At the DFT (r2SCAN) level, Ba2PdCuAl6 [R-3m] shows an occupation n_5p per Ba atom of 5.9, an occupied Ba 5p band center relative to the Fermi level of -13.95 eV, an occupation n_4d per Pd atom of 9.4, an occupied Pd 4d band center relative to the Fermi level of -4.54 eV, an occupation n_3d per Cu atom of 9.7 and an occupied Cu 3d band center relative to the Fermi level of -3.50 eV.

According to DFT (r2SCAN), Rb2GaB5O10·4H2O [C222_1] has an average volume per atom of 11.5 Å^3/atom.